Compound & Space group & Theory & Result \\
\hline
ZrP2Se6 & P42/m & r2SCAN+rVV10 & E$_{hull}$ 13 meV per atom; atomisation energy per atom 3.83 eV/atom; calculated density 4.29 g/cc \\
Hf$_2$CuAs & P2$_1$/m, no. 11 & DFT-r2SCAN & interband ε$_2$ at 3 eV 12; interband ε$_2$ at 5 eV 11 \\
CsC$_2$AsH$_6$Se$_2$ & C2/c, no. 15 & DFT-r2SCAN & number of electrons in occupied 1s states per H atom 0.6; H 1s-band center vs. VBM (occupied states) -5.59 eV; number of electrons in occupied 4p states per Se atom 4.8; Se 4p-band center vs. VBM (occupied states) -0.91 eV \\
Ba4Rh2CuZn & P-6m2 & r2SCAN+rVV10 & electric field gradient V$_{zz}$ at Cu 5.56 ×10²¹ V/m²; Cu-site field-gradient asymmetry parameter 0.00; magnitude of e²qQ/h at the Cu site 29.6 MHz; highest pure quadrupole resonance frequency of copper 14.8 MHz; electric field gradient V$_{zz}$ at Zn 8.42 ×10²¹ V/m²; Zn-site field-gradient asymmetry parameter 0.00 \\